Simulation summary

Q: What does r2SCAN give for BaLaIn2 (P4/mmm, No. 123)?
A: The mean Ba Bader volume is 31.1 Å³, the mean La Bader volume is 26.9 Å³ and the mean In Bader volume is 40.5 Å³.